Simulation summary

At the DFT (PBEsol) level, trigonal PdAgCuBi (space group P3m1, no. 156) shows a computed bandgap energy of 0.00 eV. According to DFT (PBE), tetragonal Ga3P2As (space group I-4m2, no. 119) has a computed bandgap energy of 1.05 eV. According to HSE06@PBE, AlSbO4 (space group P3121) (+1.5% biaxial strain in the (0001) plane) has a computed bandgap energy of 4.42 eV. At the PBE0@PBE level, rhombohedral LiBiCl6 (space group R-3, no. 148) shows a computed bandgap energy of 2.45 eV. According to DFT-LDA, orthorhombic VWGe4 (space group Pmc2_1, no. 26) has a computed bandgap energy of 0.00 eV. According to optB88-vdW, tetragonal LuNi2B2C (space group I4/mmm, no. 139) (+3.6% biaxial strain parallel to (110)) has a computed bandgap energy of 0.00 eV. Measurements on unstrained LuNi2B2C (I4/mmm) find a band gap of 0 eV (a metal, no gap). At the DFT-LDA level, HfZr2TiO8 (space group Pm) shows a computed bandgap energy of 3.02 eV. At the GLLB-SC level, T2-MgAl2C2 (space group P-3m1, no. 164) (under biaxial strain of +2.4% in the (0001) plane, other dimensions fixed) shows a computed bandgap energy of 3.04 eV.